We ran r²SCAN on interstitial Cr in Pb2ZrTiO6 (space group R3m) and found that its shortest Cr–O separation, defect charge +1 is 1.99 Å. When a substitutional Hf impurity at the Al site (HfAl) in 2H-aluminium nitride (charge 0, spin 1/2, about Cs symmetry, nucleus: Al with 4 N at 1.90 to 1.92 Å, 2.98 Å from the atom with the most spin, mean of 2 alike) is calculated with HSE (remark: the isotropic part lacks core polarization), the principal ²⁷Al hyperfine coupling of smallest magnitude is -0.57 MHz, the intermediate-magnitude principal component of A(²⁷Al) is -0.59 MHz and the largest-magnitude principal value of the ²⁷Al hyperfine tensor is 23.0 MHz.